Computed values

[isotropic Eliashberg theory in r²SCAN] rhombohedral CuBe₆ (R3̄, rhombohedral), spin-orbit: if heavy: isotropic Migdal–Eliashberg critical temperature = 0.1 K
[Eliashberg theory (on r²SCAN's linear response, with PBEsol's spin-orbit correction)] LiIn2Pb (P4/mmm), spin-orbit: if heavy: isotropic Migdal–Eliashberg critical temperature = 2.6 K, anisotropic Eliashberg Tc with the r2SCAN functional (incl. SOC correction, if any) = 2.7 K, λ_ep = 0.79, r2SCAN logarithmically averaged phonon energy ħω_log, with the spin-orbit coupling correction if any = 6.7 meV, r2SCAN electronic specific heat coefficient γ, including any spin-orbit correction = 5.37 mJ/(mol K²), clean-limit λ_L (r2SCAN, SOC-corrected where applicable) = 36 nm
[isotropic Eliashberg theory in PBEsol] TaNb3C4 (Pm-3m): isotropic Migdal–Eliashberg critical temperature = 10.2 K
[isotropic Eliashberg theory in r²SCAN] rhombohedral NaC₆ (R3m, rhombohedral), spin-orbit: if heavy: isotropic Migdal–Eliashberg critical temperature = 32.2 K
[isotropic Eliashberg theory in r²SCAN] rhombohedral Mg₃B₄ (R3̄m, rhombohedral), spin-orbit: if heavy: isotropic Migdal–Eliashberg critical temperature = 3.8 K
[isotropic Eliashberg theory in r²SCAN] orthorhombic ScRh₃Ga₂ (Cmmm, orthorhombic): isotropic Migdal–Eliashberg critical temperature = 0.0 K
[isotropic Eliashberg theory in r²SCAN] Ba3Ga2Ge4 (P31m): isotropic Migdal–Eliashberg critical temperature = 5.8 K
[isotropic Eliashberg theory in r²SCAN] monoclinic CoNiP₆ (C2/m, monoclinic), spin-orbit: if heavy: isotropic Migdal–Eliashberg critical temperature = 2.3 K
[isotropic Eliashberg theory in r²SCAN] rhombohedral Sc₄TiTaMo₄C₁₀ (R3̄m, rhombohedral): isotropic Migdal–Eliashberg critical temperature = 31.0 K
[Eliashberg theory (on r²SCAN's linear response, with PBEsol's spin-orbit correction)] rhombohedral In₃Te₄ (R3̄m, rhombohedral), spin-orbit: if heavy: isotropic Migdal–Eliashberg critical temperature = 0.9 K, anisotropic Eliashberg Tc with the r2SCAN functional (incl. SOC correction, if any) = 0.9 K, λ_ep = 0.61, r2SCAN logarithmically averaged phonon energy ħω_log, with the spin-orbit coupling correction if any = 5.0 meV, r2SCAN electronic specific heat coefficient γ, including any spin-orbit correction = 4.96 mJ/(mol K²), clean-limit λ_L (r2SCAN, SOC-corrected where applicable) = 82 nm [lab value: superconducting temperature = 1.25 K]
[Eliashberg theory (on r²SCAN's linear response, with PBEsol's spin-orbit correction)] hexagonal Pd₂Te₃ (P6₃/mmc, hexagonal), spin-orbit: if heavy: isotropic Migdal–Eliashberg critical temperature = 2.5 K, anisotropic Eliashberg Tc with the r2SCAN functional (incl. SOC correction, if any) = 2.7 K, λ_ep = 0.69, r2SCAN logarithmically averaged phonon energy ħω_log, with the spin-orbit coupling correction if any = 9.1 meV, r2SCAN electronic specific heat coefficient γ, including any spin-orbit correction = 10.64 mJ/(mol K²), clean-limit λ_L (r2SCAN, SOC-corrected where applicable) = 61 nm
[isotropic Eliashberg theory in r²SCAN] tetragonal BaSi₂ (I4₁/amd, tetragonal), spin-orbit: if heavy: isotropic Migdal–Eliashberg critical temperature = 0.9 K [lab value: BaSi2 (EuGe2 type, P-3m1): superconducting temperature = 6.8 K (high-pressure-synthesised form)]
[Eliashberg theory (on r²SCAN's linear response, with PBEsol's spin-orbit correction)] trigonal TlSn₂AsTe₂ (P3̄m1, trigonal), spin-orbit: if heavy: isotropic Migdal–Eliashberg critical temperature = 4.5 K, anisotropic Eliashberg Tc with the r2SCAN functional (incl. SOC correction, if any) = 4.5 K, λ_ep = 0.90, r2SCAN logarithmically averaged phonon energy ħω_log, with the spin-orbit coupling correction if any = 8.3 meV, r2SCAN electronic specific heat coefficient γ, including any spin-orbit correction = 11.32 mJ/(mol K²), clean-limit λ_L (r2SCAN, SOC-corrected where applicable) = 85 nm
[Eliashberg theory (on r²SCAN's linear response, with PBEsol's spin-orbit correction)] tetragonal Nb₈InSb (P4/mmm, tetragonal), spin-orbit: if heavy: isotropic Migdal–Eliashberg critical temperature = 5.0 K, anisotropic Eliashberg Tc with the r2SCAN functional (incl. SOC correction, if any) = 5.1 K, λ_ep = 0.73, r2SCAN logarithmically averaged phonon energy ħω_log, with the spin-orbit coupling correction if any = 15.6 meV, r2SCAN electronic specific heat coefficient γ, including any spin-orbit correction = 38.15 mJ/(mol K²), clean-limit λ_L (r2SCAN, SOC-corrected where applicable) = 88 nm
[isotropic Eliashberg theory in r²SCAN] tetragonal ErPd₅As (P4/mmm, tetragonal): isotropic Migdal–Eliashberg critical temperature = 0.0 K
[Eliashberg theory (on r²SCAN's linear response, with PBEsol's spin-orbit correction)] rhombohedral ScTi₂W₂MoC₆ (R3m, rhombohedral), spin-orbit: if heavy: isotropic Migdal–Eliashberg critical temperature = 5.5 K, anisotropic Eliashberg Tc with the r2SCAN functional (incl. SOC correction, if any) = 6.1 K, λ_ep = 0.70, r2SCAN logarithmically averaged phonon energy ħω_log, with the spin-orbit coupling correction if any = 20.9 meV, r2SCAN electronic specific heat coefficient γ, including any spin-orbit correction = 9.90 mJ/(mol K²), clean-limit λ_L (r2SCAN, SOC-corrected where applicable) = 107 nm
[Eliashberg theory (on r²SCAN's linear response, with PBEsol's spin-orbit correction)] hexagonal Au₂InSb (P6̄m2, hexagonal), spin-orbit: if heavy: isotropic Migdal–Eliashberg critical temperature = 0.7 K, anisotropic Eliashberg Tc with the r2SCAN functional (incl. SOC correction, if any) = 0.8 K, λ_ep = 0.54, r2SCAN logarithmically averaged phonon energy ħω_log, with the spin-orbit coupling correction if any = 7.0 meV, r2SCAN electronic specific heat coefficient γ, including any spin-orbit correction = 4.75 mJ/(mol K²), clean-limit λ_L (r2SCAN, SOC-corrected where applicable) = 40 nm
[isotropic Eliashberg theory in r²SCAN] Zr3BN (Cmcm): isotropic Migdal–Eliashberg critical temperature = 1.7 K
[Eliashberg theory (on r²SCAN's linear response, with PBEsol's spin-orbit correction)] orthorhombic PtSi₂ (Pnnm, orthorhombic), spin-orbit: if heavy: isotropic Migdal–Eliashberg critical temperature = 0.4 K, anisotropic Eliashberg Tc with the r2SCAN functional (incl. SOC correction, if any) = 0.5 K, λ_ep = 0.41, r2SCAN logarithmically averaged phonon energy ħω_log, with the spin-orbit coupling correction if any = 17.8 meV, r2SCAN electronic specific heat coefficient γ, including any spin-orbit correction = 3.36 mJ/(mol K²), clean-limit λ_L (r2SCAN, SOC-corrected where applicable) = 62 nm
[isotropic Eliashberg theory in PBEsol] cubic Sc₈O₇ (Fm3̄m, cubic): isotropic Migdal–Eliashberg critical temperature = 16.2 K
[Eliashberg theory (on r²SCAN's linear response, with PBEsol's spin-orbit correction)] tetragonal SrIr₂As₂ (P4/nmm, tetragonal), spin-orbit: if heavy: isotropic Migdal–Eliashberg critical temperature = 0.4 K, anisotropic Eliashberg Tc with the r2SCAN functional (incl. SOC correction, if any) = 0.4 K, λ_ep = 0.43, r2SCAN logarithmically averaged phonon energy ħω_log, with the spin-orbit coupling correction if any = 12.5 meV, r2SCAN electronic specific heat coefficient γ, including any spin-orbit correction = 5.99 mJ/(mol K²), clean-limit λ_L (r2SCAN, SOC-corrected where applicable) = 67 nm
[Eliashberg theory (on r²SCAN's linear response, with PBEsol's spin-orbit correction)] V6IrSi (Pm-3), spin-orbit: if heavy: isotropic Migdal–Eliashberg critical temperature = 12.2 K, anisotropic Eliashberg Tc with the r2SCAN functional (incl. SOC correction, if any) = 14.1 K, λ_ep = 0.85, r2SCAN logarithmically averaged phonon energy ħω_log, with the spin-orbit coupling correction if any = 25.0 meV, r2SCAN electronic specific heat coefficient γ, including any spin-orbit correction = 41.23 mJ/(mol K²), clean-limit λ_L (r2SCAN, SOC-corrected where applicable) = 93 nm
[isotropic Eliashberg theory in PBEsol] tetragonal TiAl₇ (P4/mmm, tetragonal): isotropic Migdal–Eliashberg critical temperature = 4.9 K
[isotropic Eliashberg theory in r²SCAN] monoclinic MoTc₄Si₃ (C2/m, monoclinic): isotropic Migdal–Eliashberg critical temperature = 13.3 K